Simulation summary

Crystal & Space group & System & Method & Remark & Result \\
\hline
Zn2HfSnO6 & R3 & - & MACE-MPA-0 (machine-learned potential) & - & average volume per atom 12 Å³/atom \\
LiInO2 & I41/amd & (100) surface, 10.8 Å film & MACE-MPA-0 (machine-learned potential) & - & surface energy σ 0.7 J/m2 \\
Ge4Se3S & - & As substituting for S in a sheet, 1 in 4 & DFT-PBE & - & work function φ 4.8 eV \\
Pb₄S₂SeTe & R3m, #160 & - & DFT (r2SCAN) & doubtful & harmonic mean of the directional hole effective masses 0.155 mₑ \\